Calculated properties

PBEsol run on MgIr2Ga (P4/mmm), +1.5% biaxial strain in the (100) plane finished: electronic density of states near the Fermi level (within about 0.2 eV) = 0.308 states/eV per atom, average Fermi velocity = 8.012 10⁵ m/s, E_strained − E_unstrained = 7.091 meV per atom, average in-plane stress (σ_xx + σ_yy)/2 (tensile > 0) = 5.311 GPa
r2SCAN+rVV10 run on Fe2CrCSn (P4/mmm) finished: electronic density of states near the Fermi level (within about 0.2 eV) = 0.659 states/eV per atom, spin polarization near E_F = -23.99 %, maximum spin magnetic moment on a single atom = 2.523 μB
TM run on Sc2PtCuAl4 (Amm2) finished: electronic density of states near the Fermi level (within about 0.2 eV) = 0.300 states/eV per atom
revTPSS run on TiNbWAl (P4mm), at 2.5 GPa finished: electronic density of states near the Fermi level (within about 0.2 eV) = 0.560 states/eV per atom, average Fermi velocity = 2.823 10⁵ m/s
v2-sregTM run on Sr2GaO4 (I4/mmm), on the lattice of Sr2AlO4 (remark: doubtful: the average over energy may be far from the value at the Fermi level itself, and can even change the other way) finished: electronic density of states near the Fermi level (within about 0.2 eV) = 1.356 states/eV per atom
AM05 run on Pd3Sn (Pmmn) finished: electronic density of states near the Fermi level (within about 0.2 eV) = 0.388 states/eV per atom
LDA (VWN) run on WPdPt (Cmcm) finished: electronic density of states near the Fermi level (within about 0.2 eV) = 0.633 states/eV per atom
LDA run on TiNb5C3 (R3) finished: electronic density of states near the Fermi level (within about 0.2 eV) = 0.640 states/eV per atom
PBEsol run on WPtHg (P4/nmm), on the lattice of WPtAg finished: electronic density of states near the Fermi level (within about 0.2 eV) = 0.484 states/eV per atom
PBEsol run on Zr2AgZn (P4/mmm) finished: electronic density of states near the Fermi level (within about 0.2 eV) = 0.961 states/eV per atom, average Fermi velocity = 3.529 10⁵ m/s, isotropic shear modulus μ (Hill approximation) = 29.72 GPa, E_Hill = 82.00 GPa, single-crystal elastic constant C11 = 120.1 GPa, single-crystal elastic constant C12 = 102.5 GPa
LDA run on AuInSn (P42/mmc) finished: electronic density of states near the Fermi level (within about 0.2 eV) = 0.333 states/eV per atom, relative energy vs. the F-43m polymorph = -0.94 meV per atom
r2SCAN+SOC run on PbTe3 (P4/mmm) (remark: doubtful) finished: electronic density of states near the Fermi level (within about 0.2 eV) = 0.451 states/eV per atom